Computed values

| crystal | space group | system | method | remark | result |
|---|---|---|---|---|---|
| 4H-carborundum | - | Be_{C} center, site 2a, first coordination shell 4 × Si, average site–Si distance 1.89 Å | r2SCAN meta-GGA | this charge state isn't settled | beryllium Bader net charge at a total defect charge of +1 1.33 e |
| corundum (aluminium oxide) | - | Be_{Al} center | r2SCAN meta-GGA | this charge state isn't settled | beryllium Bader net charge at a total defect charge of +3 1.76 e; beryllium Bader net charge at a total defect charge of -1 1.78 e |
| lead zirconium oxide (PbZrO3) | Pbam | Be_{Pb} center, 4-fold oxygen-coordinated 4g site, mean bond distance 2.50 Å | r2SCAN meta-GGA | - | beryllium Bader net charge at a total defect charge of 0 1.75 e; beryllium Bader net charge at a total defect charge of -2 1.74 e |